Calculations on LiAlS₂ (No. 166) with DFT-LDA yield an average volume per atom of 15.2 Å³ per atom. With DFT-LDA, we obtain for VMoN₂ (No. 123) (at 3 GPa) an average volume per atom of 9.0 Å³ per atom.